First-principles data

r²SCAN predicts that an aluminum substitutional on indium in PdAu₃In (C2/c, monoclinic) (site fraction 1/6) has a substitution energy of -0.27 eV.

HSE06 predicts that MoPd₉Ag₂ (P4/mmm, tetragonal) has a density of states within about 0.4 eV of the Fermi energy of 0.599 states/eV per atom.

HSE06 gives the (010) surface of NaAuI3 (C2/m) (8.1 Å film) a VBM depth below vacuum of 6.96 eV.

B3LYP predicts that ScZnGaO₄ (R3m, rhombohedral) has a computed widest gap in the density of states around E_F of 4.521 eV and a computed energy gap between occupied and unoccupied states of 4.521 eV.

PBEsol gives a sheet of Cu2Sb2S5 a work function of 5.79 eV.

r2SCAN+SOC predicts that the (11-20) surface of Ta3AsP2 (P-6m2) (9.9 Å film) has a work function of 4.30 eV.

HSE06 gives a lithium substitutional on nickel in RuPtNi₂Si₈ (P-1, triclinic) (site fraction 1/6) a density of states within about 0.4 eV of the Fermi energy of 0.202 states/eV per atom.

HSE06 gives a V₇Rh(100) slab (I4/mmm, tetragonal) (6.3 Å thick layer) a work function of 4.80 eV.

HSE06 predicts that a thin (100)-oriented layer of La₃Ir (t ≈ 11 Å, outermost La atoms replaced with Y) has a work function of 2.99 eV.

PBEsol gives PdAg2F5 (C2/c) (remark: without LO-TO splitting) a highest Γ-point phonon frequency of 524 cm^-1.

r2SCAN+rVV10 gives a MgLu₂TiO₆(11-20) slab (R-3, rhombohedral) (5.4 Å thick layer) a computed lowest direct bandgap of 3.929 eV.

MACE-MPA-0 (machine-learned potential) gives an yttrium substitutional on calcium in CaAl₃Ge (P1, triclinic) (site fraction 1/5) (remark: doubtful) a substitution energy of -0.08 eV.